DFT results

InGaZnO4 (amorphous, quench rate = 3 K/ps), O atom (neighbours Ga at 1.90 Å (which has 4 O), Ga at 1.90 Å (4 O), Ga at 1.98 Å (4 O)), no defects, quench #3, broadening = 1 eV, energy calibrated to expt. ZnO peak | LAK with a full core hole on r2SCAN geometries (remark: not checked against measurements; a learned potential made the glass) | σ_peak (O K-edge absorption, 1st of 2 peaks) 1.09 Mb | O K-edge absorption cross section at the 2nd of 2 peaks 0.97 Mb